Calculated properties

crystal; system; method; remark; result
clean TiN(100); "surface N atom (bonded to 5 Ti, and to W of the adsorbate; 0.1 Å below the adsorbate-free surface's top heavy atom) beside the adsorbed product of the step WF5* → WF4* + F* (earlier: WF6 dissociates at its bond to F), coverage 0.86 per nm²"; RPBE ΔSCF on r2SCAN+rVV10 geometries; "its lab check passed, but had no case like this; the product may have lower forms"; "N 1s core-level binding energy relative to EF (calibrated against one experimental peak) 397.64 eV; N 1s binding energy shift relative to the substrate peak 0.42 eV"
gas-phase dissociative ionization e⁻ + AcOtBu → CH3C(O)OC(CH3)2⁺ + CH3 + 2 e⁻; parent molecule: tert-butyl acetate; CCSD(T)//ωB97X-D3(BJ); -; 0 K thermochemical threshold energy 10.08 eV
N vacancy near the Si₂N₂O-on-Si(001) interface after F addition to the defect; 0.2 Å into the Si from interface 1; TASK; "one site in one model; one charge is only metastable; the same calculation in HSE06 missed its lab check"; "ε(+2/+1) − E_VBM, Si -0.11 eV; ε(+2/0) − E_VBM, Si -0.14 eV; ε(+1/0) − E_VBM, Si -0.17 eV; ε(0/-1) − E_VBM, Si 1.48 eV; ε(0/-2) − E_VBM, Si 1.45 eV; ε(-1/-2) − E_VBM, Si 1.42 eV"
gaseous SiFCl2I; name: dichlorofluoroiodosilane; binary-encounter-Bethe (BEB) theory on G0W0 levels//ωB97X-D3(BJ); not checked against measurements; "total ionisation cross section σ_ion for 12 eV electrons 0.450 Å²; total ionisation cross section σ_ion for 15 eV electrons 2.27 Å²; total ionisation cross section σ_ion for 20 eV electrons 5.77 Å²; total ionisation cross section σ_ion for 30 eV electrons 10.6 Å²; total ionisation cross section σ_ion for 50 eV electrons 14.2 Å²; total ionisation cross section σ_ion for 70 eV electrons 14.8 Å²"
free-standing (1̄11) slab of monoclinic (P21/c) ZrO₂ with 6 cation layers; bare, doped with 1 Nb for Zr and 1 N for O per 44 Å² cell, dopants in the second cation layer; LDA on r2SCAN+rVV10 geometries; not checked against measurements; "Nb substitution energy, monoclinic NbON consumed and monoclinic ZrO₂ produced 0.430 eV per Nb; doping-induced shift of the dopant-side vacuum level relative to the far-side vacuum level 0.12 eV"
AlN(0001) with OH (θ = 3/4) and H₂O (θ = 1/4) coadsorbed on separate top-layer Al atoms; Al atom (bonded to 3 Cl, and to 3 O of the surface) of intact adsorbed AlCl3, coverage 1.00 per nm²; r2SCAN ΔSCF on r2SCAN+rVV10 geometries; "its lab check passed, but had no case like this; the slab has an unscreened polarization field; the surface is metastable, as it has a lower form; a bond of the surface opens"; final-state contribution to the Al 2p3/2 core-level shift relative to the substrate peak 0.47 eV
interstitial-type C defect near the boundary of non-crystalline HfO₂ on non-crystalline InGaZn₄O₇; 4.3 Å into the amorphous HfO2 from interface 1, bonded to 3 O at charge +4, bonded to 1 Hf + 2 O at charge +2; TASK; "one site in one model; a metastable level in HSE06; includes a wider rearrangement of the stack; not converged with the cell's size; the same calculation in HSE06 missed its lab check"; (+3/+2) charge transition level above the VBM of amorphous InGaZn₄O₇ 1.50 eV
ZrO₂:Sc,H (P21/c monoclinic) with 3.12% cation-site Sc and 1.56% anion-site H; stress-free, one quasi-random Zr31ScO63H cell; DFT-LDA; not checked against measurements; "smallest pseudocubic lattice constant 5.088 Å; middle pseudocubic lattice parameter 5.173 Å; longest cell edge in the pseudocubic setting 5.243 Å"
O vacancy with added H and F near the interface of SiO2 on the polar faces of 4H-SiC; 0.9 Å into the amorphous SiO2 from interface 1, the Si face, (0001), of 4H-SiC against SiO2; HSE; "one site in one model; its depth differs with its charge"; total spin magnetic moment (q = 0) 0.00 μB
SiGe:Zn (F-43m, N_Zn = 3.7×10²⁰ cm⁻³, 1.56% of Si sites); ordered alloy, periodic array of neutral dopants, at the undoped r2SCAN lattice, no spin-orbit coupling; r²SCAN; not checked against measurements; "depth of EF below the valence-band edge for rigid undoped-host bands with the same hole count 0.296 eV; DOS(EF) of the pristine host under equivalent rigid-band hole doping 4e+21 per eV per cm³"
(101̄4) MnCl₂ surface; reaction Mn* + 2 Cl* + NMe3(g) → Mn vacancy + MnCl2(NMe3)(g) at a top Mn atom (originally bonded to 5 Cl), 1.58 nm² cell; rev-vdW-DF2//r2SCAN+rVV10; not checked against measurements; overall energy of reaction per atom etched 1.23 eV
exchange reaction SnHCl₃(g) + BH₃(g) → SnH₂Cl₂(g) + BH₂Cl(g); -; CCSD(T)//ωB97X-D3(BJ); not checked against measurements; heat of reaction ΔH at 298 K -17.8 kJ mol⁻¹
argutite (GeO₂); chromium substituting for germanium (Cr_Ge), charge +1, spin 1/2, about D2h symmetry; PBEsol on HSE06 geometries; -; "total spin-up minus spin-down population of the Cr atoms 1.09 electrons; total spin-up minus spin-down population of the Ge atoms 0.04 electrons; total spin-up minus spin-down population of the O atoms -0.14 electrons"
dissociation of adsorbed Al(CH₃)₂Cl into adsorbed Al(CH₃)Cl and CH₃ on Al-terminated Al₃Ti(110) with 8.6 preadsorbed Br atoms per nm²; 1.4 nm² cell; harmonic transition-state theory on optB88-vdW//rev-vdW-DF2; "the same calculation in rev-vdW-DF2 missed its lab check on clean surfaces' barriers; the surface itself rearranges; the layer rearranges into a lower form than its reference; the layer has a lower arrangement that the search missed; counts from the reactant's rearranged layer; the top may be too high, as its layer is in a higher form than the reactant's; may include a further rebuilding of the surface; a lower path, on which other bonds change too, may exist; only an estimate, as no saddle converged; may be too fast, as any rise to the separated fragments isn't counted"; "log10 of the rate constant of the forward reaction in s⁻¹ at 200 °C -39.3; log10 of the rate constant of the forward reaction in s⁻¹ at 300 °C -30.4; log10 of the rate constant of the forward reaction in s⁻¹ at 400 °C -24.3"
Si; boron–platinum complex (B_Si–Pt_Si), net spin 0 μB at charge +1 and 1 μB at charge 0; r²SCAN; -; "mass-weighted lattice relaxation ΔQ between the +1 and 0 charge states 1.20 amu^½ Å; maximum ionic displacement between the +1 and 0 charge states 0.06 Å"
m-HfO₂; nitrogen–zirconium complex (N_O–Zr_Hf), charge +2, spin 1/2, on the O site with 3 Hf at a mean 2.08 Å, about C1 symmetry, nucleus: O with 3 Hf at 2.05 to 2.11 Å, 2.69 Å from the atom with the most spin; r2SCAN on HSE06 geometries; in a test radical the isotropic part was over 25% off the all-electron value; "¹⁷O hyperfine coupling (Axx + Ayy + Azz)/3 -10.9 MHz; ¹⁷O anisotropic HFCC A_aniso (A∥ = A_iso + 2A_aniso) -5.74 MHz"